methylated amorphous SiO2 as a model for SiOCH, with 2.8 Si–CH3 nm⁻² and 1.4 OH nm⁻², inhibitor layer of (3-aminopropyl)triethoxysilane (bound by APTES + H* → SiC7H18NO2* + C2H6O), 1.45 nm² supercell
functional: r²SCAN+rVV10
remark: this method missed its lab check on layers' densities and losses; another form might fill its gaps; one patch of a glass that a learned potential made; the slab may have a lower form; this layer may not form
saturation coverage (until sites run out or further molecules gain over 0.6 eV less than the first): 0.7 molecules per nm²